Computed values

At the r2SCAN meta-GGA level, Y3Ni4In2 (space group C2/m, #12) shows an elastic constant C11 of 110 GPa, an elastic constant C12 of 74.2 GPa, an elastic constant C13 of 67.2 GPa, an elastic constant C22 of 147 GPa, an elastic constant C23 of 90.6 GPa and an elastic constant C33 of 132 GPa. According to r2SCAN meta-GGA, Sr2InReN4 (space group P-1, #2) has an elastic constant C45 of 3.8 GPa, an elastic constant C46 of 2.2 GPa and an elastic constant C56 of 2.2 GPa. According to r2SCAN meta-GGA, aluminium arsenide (space group P42/mnm, #136) has an elastic constant C11 of 91.1 GPa, an elastic constant C12 of 57.5 GPa, an elastic constant C13 of 45.5 GPa, an elastic constant C33 of 145 GPa, an elastic constant C44 of 34.2 GPa and an elastic constant C66 of 27.8 GPa. At the r2SCAN meta-GGA level, post-perovskite aluminium oxide (remark: elastically unstable) shows an elastic constant C44 of 59.3 GPa, an elastic constant C55 of -56.1 GPa and an elastic constant C66 of -53.4 GPa. At the r2SCAN meta-GGA level, Mg2MoGa3 (space group Cmcm) shows an elastic constant C44 of 56.2 GPa, an elastic constant C55 of 32.7 GPa and an elastic constant C66 of 83.5 GPa. According to r²SCAN+rVV10, C12H8CuN4O2 (space group P21, #4) has an elastic constant C44 of 7.0 GPa, an elastic constant C55 of 11.6 GPa, an elastic constant C66 of 9.1 GPa, an elastic constant C15 of -8.0 GPa, an elastic constant C25 of 0.5 GPa and an elastic constant C35 of -21.3 GPa. According to r2SCAN meta-GGA, cupric selenate (space group C2221, #20) has an elastic constant C11 of 29.6 GPa, an elastic constant C12 of 22.6 GPa, an elastic constant C13 of 15.0 GPa, an elastic constant C22 of 61.2 GPa, an elastic constant C23 of 15.4 GPa and an elastic constant C33 of 58.8 GPa. According to r2SCAN meta-GGA, Ba2Mg3Ge4 (space group C2/m, #12) has an elastic constant C44 of 39.0 GPa, an elastic constant C55 of 33.2 GPa, an elastic constant C66 of 35.6 GPa, an elastic constant C15 of -10.6 GPa, an elastic constant C25 of 5.7 GPa and an elastic constant C35 of -0.6 GPa.